Calculated properties

| Crystal | Space group | Case | Method | Remark | ⁹¹Zr dipolar hyperfine term T (A∥ = a_iso + 2T) [MHz] |
|---|---|---|---|---|---|
| ordered Hf0.5Zr0.5O2 | Pc, no. 7 | H interstitial adjacent to Ti replacing Hf, polar orthorhombic phase, Hf and Zr in alternate (001) planes, charge -3, spin 1, about C1 symmetry, nucleus: Zr with 7 O at 2.07 to 2.34 Å, 3.4 Å from the atom with the most spin | r²SCAN on HSE06 geometries | hardly checked against measurements for such a metal; the isotropic part lacks core polarization; in a test radical the isotropic part was over 25% off the all-electron value | -0.39 |
| baddeleyite (ZrO2) | - | N replacing O adjacent to N replacing O, charge +3, spin 1/2, on the O site with 3 Zr at a mean 2.09 Å and the O site with 3 Zr at a mean 2.09 Å, about C1 symmetry, nucleus: Zr with 6 O at 2.04 to 2.26 Å and 1 N at 2.49 Å, 2.49 Å from the atom with the most spin | PBEsol on HSE06 geometries | the isotropic part lacks core polarization | -3.34 |